Calculated properties

crystal, case, method, remark, result
"zinc-blende ZnS(110), with one H2S for each top Zn, a third of them split into SH and H", "band of the S-H stretch of hydrogen-bonded SH2 bonded to Zn (one mode per cell) at the reacting site after the step S-H* + HfCl4 → S-HfCl3* + HCl, 1.2 nm² cell", DFT (PBEsol), "not checked against measurements; the product may have lower forms; rough, from few k-points", total in-plane IR intensity per cell (both components added) 3200 km/mol
"InGaZnO4 (amorphous, surface OH: 6.9 nm⁻²)", "band of the O-Zn stretch of Zn bonded to two O (mixed with the In-O stretch of O bonded to Ga, In and Zn; one mode per cell) at the reacting site after the step O-H* + O-ZnEt* → (O)2Zn* + C2H6 (earlier: ZnEt2 binds at O-H and loses Et as C2H6), lateral cell size 1.2 nm²", DFT (PBEsol), "not checked against measurements; one small patch, and a learned potential made the glass; the product may have lower forms", infrared band strength per cell for out-of-plane polarisation 25 km/mol
α-cristobalite SiO2(101) with 4.9 single silanols per nm², "band of the O-H stretch of OH bonded to Si (one mode per cell) at the reacting site before the step O-SiMe3* + WF6 → O-WF5* + SiMe3F (earlier: SiMe3(NMe2) binds at O-H and loses NMe2 as HNMe2), 1.6 nm² cell", DFT (PBEsol), "not checked against measurements; rough, from few k-points", total in-plane IR intensity per cell (both components added) 240 km/mol
bare Mo(110), "band of the rock of CH3 bonded to In and Mo (the higher in wavenumber of 2 such; one mode per cell) at the reacting site after the step InMe3 → InMe2* + Me*, 1.1 nm² cell", DFT (PBEsol), not checked against measurements; the product may have lower forms, infrared band strength per cell for out-of-plane polarisation 0.0 km/mol
β-Si3N4(10-10) surface terminated with 4.5 NH2 and 4.5 NH per nm², "band of the Si-N stretch of NH2 bonded to Si (mixed with the motion of the slab's own bonds; one mode per cell) at the reacting site after the step N-H* + SiMe3(NMe2) → N-SiMe3* + HNMe2, lateral cell size 1.3 nm²", DFT (PBEsol), "not checked against measurements; the product may have lower forms; rough, from few k-points", total in-plane IR intensity per cell (both components added) 74 km/mol
clean Ru(0001), "band of the skeletal bend at Co bonded to six C and three Ru (mixed with the skeletal bend at Ru bonded to C, O and 9 Ru; one mode per cell) at the reacting site after the step CoCp(CO)2 → Co(C5H5)(CO)* + CO*, lateral cell size 1.0 nm²", r2SCAN+rVV10, not checked against measurements; the product may have lower forms, infrared band strength per cell for out-of-plane polarisation 6.1 km/mol
fully OH-passivated Si(111) (one group on each first-layer atom), "band of the bend of OH bonded to Si (mixed with the Si-O stretch of OH bonded to Si; motion of the slab's own bonds; 5 modes per cell) at the reacting site after the step O-H* + HfCl4 → O-HfCl3* + HCl, lateral cell size 1.2 nm²", DFT (PBEsol), not checked against measurements; an idealized termination; the product may have lower forms, infrared band strength per cell for out-of-plane polarisation 12 km/mol
clean Al(111), "band of the antisymmetric Ru-C stretch of CH bonded to two C and Ru (mixed with the skeletal bend at CH bonded to two C and Ru; 2 modes per cell) at the reacting site after the step RuCp2 → Ru(C5H5)* + C5H5*, lateral cell size 1.1 nm²", DFT (PBEsol), not checked against measurements; the product may have lower forms, infrared band strength per cell for out-of-plane polarisation 0.1 km/mol
hydroxyl-terminated monoclinic HfO2(-111) with 2.3 terminal and 2.3 bridged OH per nm², "band of the bend of OH bonded to Hf (one mode per cell) at the reacting site before the step O-H* + GaEt3 → O-GaEt2* + C2H6, lateral cell size 1.3 nm²", r2SCAN+rVV10, not checked against measurements, infrared band strength per cell for out-of-plane polarisation 26 km/mol
clean Ir(111), "band of the rock of CH3 bonded to Ir (2 modes per cell) at the reacting site before the step Me* → CH2* + H* (earlier: Me is adsorbed alone), lateral cell size 1.0 nm²", rev-vdW-DF2, not checked against measurements, infrared band strength per cell for out-of-plane polarisation 0.0 km/mol
Ge(100)-2×1 saturated with one OH and one H per dimer (OH groups aligned on one side of the row), "band of the rock of CH3 bonded to N (mixed with the antisymmetric N-C stretch of CH3 bonded to N; the 3rd highest in wavenumber of 3 such; 6 modes per cell) at the reacting site after the step O-H* + Hf(NMe2)4 → O-Hf(NMe2)3* + HNMe2, lateral cell size 1.3 nm²", r2SCAN+rVV10, not checked against measurements; the product may have lower forms, infrared band strength per cell for out-of-plane polarisation 8.8 km/mol
otherwise hydrogen-passivated Si0.5Ge0.5(001)-2×1 surface, "band of the umbrella of GeH3 bonded to Si (2 modes per cell) at the reacting site after the step Ge2H6(g) → GeH3* + GeH3* (at the two atoms of one dimer (bare Si and bare Si)), lateral cell size 2.5 nm²", DFT (PBEsol), not checked against measurements; the product may have lower forms, infrared band strength per cell for out-of-plane polarisation 130 km/mol
bare Rh(111), "band of the antisymmetric C-H stretch of CH3 bonded to two Rh (one mode per cell) at the reacting site after the step OMe* → O* + CH3* (earlier: OMe is adsorbed alone), 1.0 nm² cell", DFT (PBEsol), not checked against measurements; the product may have lower forms, infrared band strength per cell for out-of-plane polarisation 0.0 km/mol